Computed values

Q: What does ωB97M-V/SMD//B3LYP-D4 give for the reaction intermediate for Al–O bond cleavage by H2PO4⁻ in the Al2O3 cluster model Al(OH)2(H2O)-OAl(OH)2(H2O) in aqueous solution (3 further explicit waters, etchant at 1 mol/L, a path on which the metal first binds the new group; at this point: with the bond whole and a new group other than water on the metal)?
A: The Al-O Wiberg bond order (bond to the leaving group) is 0.36.